Simulation summary

TaS2 in R-3m, P-on-S substitution (site 1 of 2), 1/16 substitution by PBE+D3(BJ) => density of states N(E) averaged over approximately E_F ± 0.4 eV 0.432 states/eV per atom
Ge4Si3C in P3m1, Mn-on-Si substitution (site 1 of 3), 8.33% Mn-doped by TPSS => density of states N(E) averaged over approximately E_F ± 0.4 eV 0.144 states/eV per atom, DOS spin polarization near E_F 18.35 %, total magnetic moment per cell 3.466 μB, maximum spin magnetic moment on a single atom 3.226 μB
Ta5NbC3 in Cm, vanadium-on-Ta substitution (site 1 of 5), 20% V-doped by revTPSS => density of states N(E) averaged over approximately E_F ± 0.4 eV 0.382 states/eV per atom
Fe2CoNi in P4/mmm, Cu-on-Co substitution, 25% Cu-doped by LDA => density of states N(E) averaged over approximately E_F ± 0.4 eV 1.214 states/eV per atom, DOS spin polarization near E_F -66.43 %, total magnetic moment per cell 29.08 μB, maximum spin magnetic moment on a single atom 2.643 μB
ordered Sn0.1Ge0.7Si0.2 in R3m, Ga-on-Si substitution (next to 4 Ge), 25% Ga-doped by GGA-PBEsol => density of states N(E) averaged over approximately E_F ± 0.4 eV 0.122 states/eV per atom
ordered Hf0.5Ti0.5Si2 in F222, neutral Si vacancy (14-fold site), 36-atom simulation cell by r²SCAN => density of states N(E) averaged over approximately E_F ± 0.4 eV 0.380 states/eV per atom
Os in P6_3/mmc, neutral O at an interstitial site, 36-atom simulation cell by GGA-PBEsol (remark: doubtful) => density of states N(E) averaged over approximately E_F ± 0.4 eV 0.551 states/eV per atom
MgCuAl2 in Cmcm, neutral H at an interstitial site, 32-atom simulation cell by r²SCAN => density of states N(E) averaged over approximately E_F ± 0.4 eV 0.240 states/eV per atom
Ti5CN4 in R-3m by GGA-PBE => density of states N(E) averaged over approximately E_F ± 0.4 eV 0.377 states/eV per atom
MoAl5 in R-3c, Nb-on-Mo substitution, 1/8 substitution by GGA-PBEsol => density of states N(E) averaged over approximately E_F ± 0.4 eV 0.236 states/eV per atom
half-Heusler MgCuSn by LDA => density of states N(E) averaged over approximately E_F ± 0.4 eV 0.317 states/eV per atom
TiMoN2 in P-6m2, neutral Mo vacancy, 36-atom simulation cell by GGA-PBE => density of states N(E) averaged over approximately E_F ± 0.4 eV 0.456 states/eV per atom
A7 Sb, Sn on a lattice site, (0001)-oriented, in-plane biaxial strain of +1.5%, 1 of 32 sites doped by r²SCAN => density of states N(E) averaged over approximately E_F ± 0.4 eV 0.244 states/eV per atom
YBr in P-3m1 by rVV10 => density of states N(E) averaged over approximately E_F ± 0.4 eV 1.000 states/eV per atom
Nb2CSn MAX phase by r2SCAN+rVV10 => density of states N(E) averaged over approximately E_F ± 0.4 eV 0.469 states/eV per atom
TaSi5Ge6 in P-4m2, neutral Si-on-Ge antisite (site 1 of 3), 24-atom cell by GGA-PBE => density of states N(E) averaged over approximately E_F ± 0.4 eV 0.326 states/eV per atom
B1 LaS by PW91 => density of states N(E) averaged over approximately E_F ± 0.4 eV 0.565 states/eV per atom
TaCrAlC in P-3m1, Ti-on-Ta substitution, 25% Ti-doped by r²SCAN (remark: doubtful: the average over energy may be far from the value at the Fermi level itself, and can even change the other way) => density of states N(E) averaged over approximately E_F ± 0.4 eV 0.485 states/eV per atom
TiTaSi4 in F222, neutral Ta on the Ti site, 36-atom simulation cell by r²SCAN => density of states N(E) averaged over approximately E_F ± 0.4 eV 0.275 states/eV per atom
TaWMoSi6 in Cm, neutral Ta-on-Si antisite (next to 3 Mo, 5 Si and 2 Ta), 27-atom cell by GGA-PBEsol => density of states N(E) averaged over approximately E_F ± 0.4 eV 0.226 states/eV per atom
Fe2CoMn2 in I4mm, neutral Mn vacancy (next to 8 Fe), 25-atom simulation cell by GGA-PBEsol => density of states N(E) averaged over approximately E_F ± 0.4 eV 1.271 states/eV per atom, DOS spin polarization near E_F 34.17 %, total magnetic moment per cell 42.25 μB, maximum spin magnetic moment on a single atom 2.487 μB
MnNiP in P-62m by TPSS => density of states N(E) averaged over approximately E_F ± 0.4 eV 0.594 states/eV per atom, DOS spin polarization near E_F -48.85 %, maximum spin magnetic moment on a single atom 2.359 μB
InGaSe3 in R3c, Ge substituting for Ga, 25% Ge by GGA-PBE => density of states N(E) averaged over approximately E_F ± 0.4 eV 0.156 states/eV per atom
Fe3Co4Ni5 in Pmmm by LDA (VWN) => density of states N(E) averaged over approximately E_F ± 0.4 eV 0.973 states/eV per atom, DOS spin polarization near E_F -47.62 %, maximum spin magnetic moment on a single atom 2.704 μB
Ni2CuAg3 in Amm2 by GGA-PBE (remark: doubtful) => density of states N(E) averaged over approximately E_F ± 0.4 eV 0.759 states/eV per atom
ordered Ta0.5Nb0.5C in R-3m, neutral Nb vacancy, 28-atom simulation cell by GGA-PBEsol => density of states N(E) averaged over approximately E_F ± 0.4 eV 0.281 states/eV per atom
TiC in P6_3/mmc by LDA => density of states N(E) averaged over approximately E_F ± 0.4 eV 0.141 states/eV per atom
IrCuAl4 in I422 by WC => density of states N(E) averaged over approximately E_F ± 0.4 eV 0.390 states/eV per atom
Zr2InC MAX phase, neutral In vacancy, 32-atom simulation cell by GGA-PBEsol => density of states N(E) averaged over approximately E_F ± 0.4 eV 0.424 states/eV per atom
Ni2Al5 in P6_3/mmc, neutral Al on the Ni site (12-fold site), 28-atom simulation cell by LDA => density of states N(E) averaged over approximately E_F ± 0.4 eV 0.340 states/eV per atom
ordered Mg0.5Zn0.5Ag3 in P4/mmm, Cd-on-Mg substitution, 1/4 substitution by LDA => density of states N(E) averaged over approximately E_F ± 0.4 eV 0.278 states/eV per atom
HfMoCN in P3, neutral Mo vacancy (3-fold site), 36-atom simulation cell by GGA-PBEsol => density of states N(E) averaged over approximately E_F ± 0.4 eV 0.320 states/eV per atom